[r²SCAN+rVV10] NaAuSb (P6₃mc): total magnetic moment per atom = 0.00 μB per atom
[r²SCAN+U+rVV10] WSiI₂Cl₅ (P2₁/m): total magnetic moment per atom = 0.00 μB per atom
[r2SCAN] TmCuW₂O₈ (P-1) (remark: 4f moments left out): total magnetic moment per atom = 0.00 μB per atom
[PBE] SrCa₂Tl (I-4): total magnetic moment per atom = 0.00 μB per atom